Simulation summary

r2SCAN+rVV10 gives the band of the bend of OH bonded to Si (the higher in wavenumber of 2 such; one mode per cell) at the reacting site after the step Mg-O-H* + Hf(NMe2)4 → Mg-O-Hf(NMe2)3* + HNMe2 (earlier: MgCp2 binds at O-H and loses Cp as CpH, then H2O replaces the grafted group's Cp with OH, releasing CpH) on (101)-oriented alpha-cristobalite SiO2 with 4.9 Q3 Si-OH surface sites per nm² (1.6 nm² surface cell) (remark: not checked against measurements; the product may have lower forms) an infrared intensity per cell for polarization perpendicular to the surface of 26 km/mol.